- InGa4Sb5 (indium gallium antimonide) (space group Imm2): r2SCAN+rVV10 (remark: doubtful: it includes the strain energy of another functional's geometry) formation energy -0.20 eV/atom
- NaLaIn2I6 (sodium lanthanum indium iodide) (space group R3): WC (remark: doubtful: it includes the strain energy of another functional's geometry) formation energy -1.16 eV/atom
- Ca4As2HBr (space group R-3m): r2SCAN formation energy -1.40 eV/atom
- Sr2Cu2SiGe (space group P-6m2): r2SCAN formation energy -0.43 eV/atom